SiH2 on the 2×1 reconstructed Si(100) surface terminated by one H per dimer atom, coverage 0.85 per nm², reacted: its Si on 2 Si, inserted into a surface bond, and in the surface 1 Si-Si bond opened; ωB97M-V//r²SCAN+rVV10 (remark: not checked against measurements; other products may be lower); E_ads for reactive adsorption from the gas phase (negative if exothermic): -2.94 eV
a-HfO2/a-InGaZn4O7 interface with a nearby oxygen vacancy, 2.9 Å into the amorphous InGaZn4O7 from interface 2, total charge 0, reaction: the O vacancy + H2 → 2 H on its cations; RPBE (remark: one path at one site in one model; not checked against measurements); reverse activation energy: 1.18 eV
adsorbate-free Ru (0001) facet, O atom (in CO; bonded to C) of reacted CoCp(CO)2 (split into C6H5CoO (on Ru) and CO (on Ru)), adsorbate coverage of 0.99 per nm²; r²SCAN ΔSCF on r²SCAN+rVV10 geometries (remark: its lab check passed, but had no case like this; other products may be lower); O 1s BE (vs. E_F, one-point calibration to experiment): 531.81 eV
gaseous Zr(tBu)(OMe)3; PBE0-D3(BJ); r(Zr-C) between the central atom and the ligand: 2.249 Å; r(Zr-O) between the central atom and the ligand: 1.924 Å; q_IAO of the central Zr: 1.52 e; QTAIM atomic charge q(Zr) at the central atom: 2.49 e
c-BN, C dopant on a N site, charge 0, spin 1/2, about C3v symmetry, nucleus: N with 4 B at 1.56 to 1.59 Å, 2.5 Å from the atom with the most spin, mean of 3 alike; PBEsol on HSE06 geometries; a_iso(¹⁴N): 4.42 MHz; ¹⁴N dipolar HFCC A_dip (A∥ = A_iso + 2A_dip): 3.02 MHz; ¹⁴N nuclear quadrupole coupling constant: 0.27 MHz; net spin within the atom's Voronoi cell: 0.049 electrons
amorphous 1:2:1 indium-gallium-zinc oxide, O vacancy (charge +1; the missing O was bonded to 1 In, 1 Ga and 1 Zn; nearest metals Ga at 1.9 Å, Zn at 2.0 Å, In at 2.6 Å, In at 3.1 Å and Ga at 3.4 Å); r²SCAN (remark: not checked against measurements; a learned potential made the glass; this form is never the stable one in HSE06); second-moment width √M_2 of the full In, Ga and H ESR hyperfine envelope: 712.6 mT; rms width of the whole ESR spectrum from In, Ga and H hyperfine coupling with the dominant nucleus omitted: 21.8 mT; PR_spin (fraction of cell, ≈170 atoms): 0.030
the reaction CH2OH* → HCHO* + H* on Si-terminated C49-TiSi2(021) (axes a < c < b); r²SCAN+rVV10//rev-vdW-DF2 (remark: the same calculation in rev-vdW-DF2 missed its lab check); transition-state energy relative to the adsorbed reactant: 0.79 eV
α-MoO3 (010), clean surface, ligand transfer O* + SO2Cl2 → O-SO2Cl* + Cl*, which hands Cl to a top Mo atom (originally bonded to 6 O), 1.29 nm² slab cell; RPBE//r²SCAN+rVV10 (remark: not checked against measurements; the slab may be too thin); pre-reaction adsorption energy, negative for a bound state: 0.34 eV; ΔE_rxn (separated reactants → product): 1.65 eV
Mo(N(CH3)2)2N adsorbed on Mo/N-terminated β-Mo2N(001); rev-vdW-DF2 (remark: this method missed its lab check); reaction energy to form it from solid molybdenum and gaseous CH4, NH3 and H2: 1.48 eV
a shorted capacitor of wurtzite Al0.67Sc0.33N (0001) between Al(111) electrodes, 8 cation planes thick, ordered alloy with zigzag chains of the rarer cation, fcc Al strained to fit the film, abrupt single-domain model, with 1/3 N added for each outermost cation at its top interface, polarized away from the top interface, planes counted from the interface that the polarization points away from; r²SCAN+rVV10 (remark: not checked against measurements; an electrode reconstructed); Fermi-level density of states of cation layer 1: 0.024 per eV per cation; Fermi-level density of states of cation layer 2: 0.0021 per eV per cation; Fermi-level density of states of cation layer 3: 0.00031 per eV per cation; Fermi-level density of states of cation layer 4: 6.7e-05 per eV per cation; Fermi-level density of states of cation layer 5: 0.00019 per eV per cation; Fermi-level density of states of cation layer 6: 0.00081 per eV per cation
SiO2 in the amorphous state, reaction Si-O + NH3 → Si-NH2 + H-O of one molecule with one Si-O bond, for one 1.63 Å Si–O bond chosen for its low-energy transition state, attacked Si coordinated by 4 O, leaving O by 2 Si, Si–O–Si angle 143°; r²SCAN+rVV10 (remark: barely checked against measurements; a learned potential made the glass; probably about 0.2 eV too low, to judge by coupled cluster on molecules); transition-state energy relative to the gas-phase molecule and pristine glass: 0.37 eV
the gas-phase reaction Mo(CO)3 → Mo(CO)2 + CO; ωB97M-V//PBE0-D3(BJ) (remark: this method missed its lab check); DH_298 (bond dissociation enthalpy): 231.1 kJ mol⁻¹; ΔG_r at 298 K and 1 bar: 181 kJ mol⁻¹; ΔG_r at 500 K and 1 bar: 145 kJ mol⁻¹; ΔG_r at 700 K and 1 bar: 110 kJ mol⁻¹